Calculated properties

adsorbate-free Ta(110) surface, ordered monolayer of the alkyne C10H18 (R-C≡CH → RCC* + ½ H2, R = octyl), 3.72 molecules per nm², 2 per cell
functional: r2SCAN+rVV10 on rev-vdW-DF2 geometries
remark: this kind of calculation missed its lab check; such changes were mostly too negative
coating-induced work function change: -1.14 eV

amorphous mixed oxide of indium, gallium and zinc in the atomic proportions 2:1:3, O atom (bonded to 2 In and 1 Zn; 3.67 Å from the defect) at interstitial H (charge -1; as H on metal; nearest metals Zn at 1.7 Å, In at 1.9 Å, Zn at 2.9 Å, Zn at 3.4 Å and Ga at 3.5 Å)
functional: r2SCAN
remark: not checked against measurements; a learned potential made the glass; usually not the lowest form at this charge; includes a lasting rearrangement of the glass; without the cell's charged background, about 0.2 eV higher per unit of positive charge; with the core hole its sign may differ
initial-state O 1s core-level binding energy shift relative to the O average in the defect-free film: -0.15 eV
initial-state ΔBE(O 1s) vs. the same atom without the defect: 0.02 eV

Co(CO)3(NO)(ads) on (Co,Si)-terminated CoSi(100) with H preadsorbed at 12.8 nm⁻², 1.17 nm² cell
functional: rev-vdW-DF2
remark: the layer rearranges into a higher form than its reference, and a lower one may exist; an adsorbed state may be short-lived; it may split as it lands
shortest adsorbate-to-substrate Co–Si bond distance: 2.34 Å
d_min(Co_ads-Co_surf): 2.60 Å
shortest adsorbate-to-substrate C–Co bond distance: 1.83 Å
shortest adsorbate-to-substrate N–Si bond distance: 1.85 Å
shortest adsorbate-to-substrate N–Co bond distance: 1.93 Å
shortest adsorbate-to-substrate O–Si bond distance: 1.83 Å

amorphous In-Ga oxide (In:Ga = 1:2), Ga atom (neighbours O at 1.78, 1.79, 1.83 and 1.93 Å; nearest metal In at 3.02 Å; 2.43 Å from the defect) at interstitial H (charge +1; as a hydroxyl; nearest metals Ga at 2.2 Å, Ga at 2.4 Å, Ga at 2.7 Å, Ga at 2.7 Å and Ga at 2.8 Å)
functional: LAK ΔSCF on r2SCAN geometries
remark: not checked against measurements; a learned potential made the glass; includes a lasting rearrangement of the glass; without the cell's charged background, about 0.2 eV higher per unit of positive charge
ΔBE(Ga 2p) relative to the Ga mean in the defect-free film: 0.00 eV

a free-standing (101) film of 3 cation layers cut from tetragonal (P42/nmc) HfO2, indexed on a 3.6 × 3.6 × 5.2 Å cell, bare
functional: one-shot HSE06 on r2SCAN+rVV10 orbitals and geometries
remark: not checked against measurements; it may have no barrier to the lower form; only metastable
E_surf (mean of both faces): 1.2 J/m²
total energy relative to the bulk m-phase (P21/c): 710.1 meV per cation

MgZn3Se4 (P-43m), carbon interstitial (C_i), an ordered alloy
functional: DD-RSH-CAM
remark: a lower state may be missing; a charge may not be stable; the guest may have taken a host atom's site; this method missed its lab check
transition level ε(3+/4+) measured from the VBM: 0.26 eV
transition level ε(3+/4+) measured down from the CBM: 3.11 eV
transition level ε(2+/3+) measured from the VBM: 0.39 eV
transition level ε(2+/3+) measured down from the CBM: 2.98 eV

perovskite SrZrO3 with 2 Na substituting for Sr and 1 O vacancy per 8 formula units, lowest arrangement found, stress-free, space group Pm
functional: HSE06 on r2SCAN+rVV10 geometries
remark: not checked against measurements
theoretical bandgap energy: 4.4 eV

cluster of 2 Fe atoms on the clean β-Si3N4(0001) surface, lowest form found, unreacted with the surface
functional: HSE06+D3(BJ)//r2SCAN+rVV10
remark: the same calculation in r2SCAN+rVV10 missed its lab check; the surface is metastable, as it has a lower form
Eb/n relative to isolated adatoms (positive = attractive): -0.36 eV
E_detach (one atom to an isolated adatom): -0.71 eV
energy released per atom on forming the adsorbed cluster from free gas-phase atoms (positive if exothermic): 4.01 eV

a-SiO2 (4.1 OH/nm²), reaction O-H* + O-Ge(OH)3* → (O)2Ge(OH)2* + H2O (condensation; following O-H* + GeCl4 → O-GeCl3* + HCl and then O-GeCl3* + H2O → O-GeCl2(OH)* + HCl and then O-GeCl2(OH)* + H2O → O-GeCl(OH)2* + HCl and then O-GeCl(OH)2* + H2O → O-Ge(OH)3* + HCl; the grafted Ge is bonded to one O of the surface), 1.45 nm² cell
functional: rev-vdW-DF2//r2SCAN+rVV10
remark: not checked against measurements; one patch of a glass that a learned potential made
reaction energy to the separated products: 0.36 eV

initially bare tetragonal SrTiO3(001), TiO2-ended, after adsorbing 0.8 HBr per nm², reaction HBr(g) → HBr(surface, split or whole), 1.21 nm² cell
functional: rev-vdW-DF2//r2SCAN+rVV10
remark: not checked against measurements
cumulative average reaction energy up to this coverage, starting from zero: -1.78 eV

Al(CH3)2Cl adsorbed on Al-terminated γ-TiAl(110) precovered with 8.8 CH3 per nm², 1.37 nm² cell
functional: rev-vdW-DF2
remark: this method missed its lab check on clean surfaces; the surface itself rearranges; the layer rearranges into a lower form than its reference; an adsorbed state may be short-lived; the layer has a lower arrangement that the search missed; the search may have missed a lower arrangement of the layer; may include a further rebuilding of the surface; the layer is metastable; it binds differently on the clean surface
change in adsorption energy relative to the clean surface (positive = weaker binding): 0.97 eV

InP (F-43m), ordered alloy with Be on 1 of 8 In sites, neutral In7BeP8 cell of symmetry F-43m, in tension along [111], other stresses relaxed
functional: r2SCAN
deformation energy ΔE at 1% strain in tension: 0.7 meV per atom
deformation energy ΔE at 2.5% strain in tension: 4.5 meV per atom
deformation energy ΔE at 5% strain in tension: 17.9 meV per atom
deformation energy ΔE at 7.5% strain in tension: 39.5 meV per atom
deformation energy ΔE at 8.8% strain in tension: 53.0 meV per atom
deformation energy ΔE at 10% strain in tension: 67.5 meV per atom

bare Ir(111) slab, surface Ir atom (bonded to 9 Ir, and to 2 C of the adsorbate; 0.2 Å above the adsorbate-free surface's top heavy atom) beside intact adsorbed Ir(acac)3, coverage 0.63 per nm²
functional: r2SCAN on r2SCAN+rVV10 geometries
net Bader charge of the iridium atom in the ground state: 0.05 e
final-state partial charge on Ir from Bader analysis, including the charge of the core hole: -0.10 e

clean Cr2O3(01-12), reaction Cr* + 3 CH3COOH(g) → Cr vacancy holding 3 H + Cr(CH3COO)3(g) at a top Cr atom (originally bonded to 5 O), 1.32 nm² cell
functional: ωB97M-V//r2SCAN+rVV10
remark: r2SCAN+rVV10 missed its lab check on which materials etch; the last uptake includes an O atom's return to its site
ΔE_overall per atom removed: -1.36 eV

rutile SnO2 (P42/mnm), F on O's site next to Zn on Sn's site, charge 0, spin 1/2, about Cs symmetry, nucleus: F with 2 Sn at 2.11 to 2.12 Å, part of the defect, 3.33 Å from the atom with the most spin
functional: DD-PBE0 on HSE06 geometries
isotropic ¹⁹F hyperfine coupling constant: -2.41 MHz
axial component b of the fluorine-19 hyperfine interaction (A∥ = a_iso + 2b): 1.38 MHz
spin-up minus spin-down electron count in the atom's Voronoi cell: -0.001 electrons

perovskite SrZrO3:Nb,N (1 Nb_Zr + 1 N_O per 8 f.u.), lowest arrangement found, stress-free, space group P1, pseudocubic axes a ≤ b ≤ c
functional: r2SCAN+rVV10
remark: not checked against measurements
lattice parameter along the a axis: 4.079 Å
b lattice parameter: 4.086 Å
c-axis lattice constant: 4.115 Å
cell volume per formula unit: 68.58 Å3
⟨B–X–B⟩ angle (B = octahedral cation, X = bridging anion): 156.5 deg
maximum absolute deviation of the lattice angles α, β, γ from 90°: 0.3 deg

AlN(10-10) passivated with one NH2 group per top-layer Al and one H atom per top-layer N, reaction N-H* + ZrCl4 → N-ZrCl3* + HCl (first ligand exchange), 0.93 nm² cell
functional: RPBE//r2SCAN+rVV10
remark: r2SCAN+rVV10 missed its lab check on barriers; other bonds change too
energy barrier, largest rise from a minimum to a saddle point: 0.52 eV
ΔETS (vs. separated reactants): 0.16 eV
reverse energy barrier, maximum climb from a local minimum to a saddle point: 0.55 eV
overall barrier height including desorption, max(Ej − Ei) over all states i and later states j: 0.94 eV

wurtzite-type AlN with gallium substituted on 8.33% and yttrium on 8.33% of the cation sites, stress-free, one quasi-random Al40Ga4Y4N48 cell, uniform polarization reversal through the layered hexagonal structure
functional: r2SCAN+rVV10
remark: this method missed its lab check; real films switch at far lower fields
Ec (intrinsic, max. path slope, forward): 31.0 MV/cm
backward-switching intrinsic Ec, from the steepest gradient of the energy–polarization path: 30.9 MV/cm

2H-MoS2 (P63/mmc), Se on S's site next to interstitial H, 2H polytype, at the measured lattice, charge 0, C1 symmetry, atom: the defect's H, with 1 S as neighbours
functional: r2SCAN
ωE (stiffest axis, all other atoms clamped): 2054 cm-1
single-atom vibrational frequency along the axis of intermediate stiffness with all other atoms frozen: 620 cm-1
Einstein-oscillator wavenumber ν̃_E for one atom vibrating along its axis of smallest force constant in an otherwise rigid lattice: 532 cm-1

monoclinic gallium oxide, beryllium substitutional on gallium adjacent to a zinc substitutional on gallium (Be_Ga–Zn_Ga), in its lowest form at each charge
functional: DD-r2SCAN
remark: the pair may not be bound; not checked against measurements
minimum eigenvalue of the elastic dipole tensor P(q = -2), electron chemical potential at the VBM (positive for a defect that expands the host): -5.0 eV
elastic dipole P_mid (intermediate eigenvalue, positive for outward expansion of the crystal), charge -2, EF = VBM: -2.8 eV
elastic dipole tensor, max. principal value (q = -2, EF at VBM, > 0 for expansion): -1.5 eV

amorphous mixed oxide of indium, gallium and zinc in the atomic proportions 4:1:1, O atom (neighbours Ga at 1.90 Å (which has 5 O), Zn at 2.05 Å (4 O), Zn at 2.06 Å (4 O), In at 2.16 Å (7 O)), defect-free, quenched sample 6
functional: HSE06 ΔSCF on r2SCAN geometries
remark: not checked against measurements; a learned potential made the glass
ΔBE(O 1s) relative to the O mean in the defect-free film: -0.05 eV

Ge(110), with one H on each top Ge atom, etch step Cl2(g) → Cl (on a further Ge) + Cl (on the site's own Ge and its neighbour Ge), with the surface's Ge-Ge and Ge-Ge (the named bond) parted (the first reaction of Cl2 near the Ge-Ge chain bond of (*Ge)(*GeH)2GeCl), 1.36 nm² cell
functional: transition-state theory on HSE06-D3(BJ)//r2SCAN+rVV10
remark: r2SCAN+rVV10 missed its lab check on barriers; another bond may react more easily
log base 10 of the number of barrier crossings per second per open site from the gas at 25 °C and 1 Torr: -7.7
log base 10 of the number of barrier crossings per second per open site from the gas at 250 °C and 1 Torr: -3.2
log base 10 of the number of barrier crossings per second per open site from the gas at 600 °C and 1 Torr: -0.6
log10(k/s⁻¹) for barrier crossing from the adsorbed state at 25 °C: -1.7
log10(k/s⁻¹) for barrier crossing from the adsorbed state at 250 °C: 4.4
log10(k/s⁻¹) for barrier crossing from the adsorbed state at 600 °C: 7.6

bixbyite yttrium oxide, nitrogen substitutional on oxygen adjacent to a silicon substitutional on yttrium (N_O–Si_Y), charge +2, on the Y site with 6 O at 2.25 to 2.33 Å, atom: N with 1 O at 1.60 Å, 1 Si at 1.74 Å and 2 Y at 2.41 to 3.05 Å, part of the defect
functional: HSE06 ΔSCF on r2SCAN geometries
remark: such values missed their lab check
N 1s core-level shift with respect to N_O in the -1 charge state: 4.52 eV

CN adsorbed on Ni-terminated δ-Ni2Si(100) (axes b < a < c) precovered with 8.6 SiCl per nm², 1.05 nm² cell
functional: rev-vdW-DF2
remark: this method missed its lab check on clean surfaces; the layer has a lower arrangement that the search missed
formation energy (gas-phase references: CH4, NH3, H2): 3.55 eV
change in adsorption energy relative to the clean surface (positive = weaker binding): 1.60 eV

gas-phase abstraction Cu(P(CH3)3)(acac) + NH2 → Cu(P(CH2)(CH3)2)(acac) + NH3, acac: acetylacetonate
functional: ωB97X-D3(BJ)
internuclear separation of the reacting C–H bond in the first reactant: 1.10 Å
Mayer bond order of the reacting C-H bond in the first reactant: 0.94
Cu Hirshfeld charge (first reactant): 0.29 e
Hirshfeld charge q(C) at the first reactant's reaction site: -0.17 e

hydroxylated anatase TiO2(001), with 4.7 terminal OH per nm², surface O atom (bonded to 2 Ti, and to Zr of the adsorbate; 1.3 Å below the adsorbate-free surface's top heavy atom; one of 2 alike) beside the adsorbed product of the step O-H* + Zr(NMe2)4 → O-Zr(NMe2)3* + HNMe2, coverage 0.78 per nm²
functional: r2SCAN on r2SCAN+rVV10 geometries
remark: the real surface's full reconstruction is left out; the product may have lower forms
net Bader charge of the oxygen atom in the ground state: -1.17 e
final-state partial charge on O from Bader analysis, including the charge of the core hole: -0.76 e
peak-to-peak variation of the initial-state oxygen 1s shift among like atoms: 0.21 eV

H loss from SiH3N(CH3)2* to give SiH2N(CH3)2* and H* on the Si-terminated (110) facet of Mo3Si already carrying 16.3 O adatoms per nm², 1.35 nm² cell
functional: optB88-vdW//rev-vdW-DF2
remark: the same calculation in rev-vdW-DF2 missed its lab check on clean surfaces' barriers; the surface itself rearranges; the layer rearranges into a lower form than its reference; it may split as it lands; counts from the reactant's rearranged layer; the top may be too high, as its layer is in a higher form than the reactant's; the search may have missed a lower arrangement of the layer; may include a further rebuilding of the surface
activation energy from the adsorbed reactant: 1.21 eV

otherwise clean Si0.5Ge0.5(001)-2×1 with its in-plane lattice constant fixed to that of Si (strain −2.0%), reaction SnH2* → SnH* + H* (decomposition of an adsorbed fragment; the group's H moves to a surface Ge atom that is bonded to its site) bridging neighbouring atoms of two dimers in one row (Si and Si), 2.36 nm² cell
functional: transition-state theory on rev-vdW-DF2//r2SCAN+rVV10
remark: r2SCAN+rVV10 missed its lab check on barriers; a state with two lone dangling bonds may have a lower, spin-polarized form; one random arrangement of the alloy
log10 of the rate constant in s⁻¹ at 400 °C: 9.1
log10 of the rate constant in s⁻¹ at 600 °C: 10.0
log10 of the rate constant in s⁻¹ at 800 °C: 10.5
log10 of the rate constant in s⁻¹ at 1000 °C: 10.8

reaction 2 Ru(Me-amd)2(CO)2(g) + 3/2 Si2H6(g) → Ru2Si3(s) + 4 CH3NCCH2(g) + 4 HCN(g) + 4 CO(g) + 21/2 H2(g), Me-amd: N,N'-dimethylacetamidinate
functional: r2SCAN+rVV10//rev-vdW-DF2
remark: this method missed its lab check, putting depositions too far uphill
reaction energy without zero-point or thermal corrections: 15.69 eV
reaction free energy at 200 °C with each gas at 1 bar: 0.88 eV
reaction free energy at 300 °C with each gas at 1 bar: -1.71 eV
reaction free energy at 400 °C with each gas at 1 bar: -4.32 eV

amorphous In-Zn oxide (In:Zn = 2:1), O atom (bonded to 2 In and 2 Zn; 3.14 Å from the defect) at an O vacancy holding one H (charge +1; as H on metal; the missing O was bonded to 4 In; nearest metals In at 1.9 Å, In at 2.1 Å, In at 2.4 Å, In at 2.6 Å and In at 3.3 Å)
functional: LAK on r2SCAN geometries
remark: such values missed their lab check; a learned potential made the glass
¹⁷O quadrupole coupling C_Q (eQV_zz/h): 2.16 MHz

shorted Hf0.5Zr0.5O2 FeCAP (Pca21 phase, (001) orientation) with RuAl(110) on both sides, 8 cation planes thick, ordered alloy, CsCl-type RuAl strained to fit the film, abrupt single-domain model, polarization counted from cubic fluorite, with 1/2 H added for each outermost cation at its top interface, at the top electrode
functional: TASK on r2SCAN+rVV10 geometries
remark: the same calculation in r2SCAN+rVV10 missed its lab check; includes any change in the interface's bonding
Φn(P away from electrode) − Φn(P toward electrode): -0.44 eV

rutile germanium dioxide, technetium substitutional on germanium (Tc_Ge), charge +2, spin 1/2, about D2h symmetry, nucleus: Ge with 6 O at 1.84 to 1.92 Å, 2.96 Å from the atom with the most spin, mean of 2 alike
functional: DD-PBE0 on HSE06 geometries
remark: the isotropic part lacks core polarization
a_iso(⁷³Ge): -31.9 MHz
b(⁷³Ge) (hyperfine tensor with A∥ = a + 2b): -1.30 MHz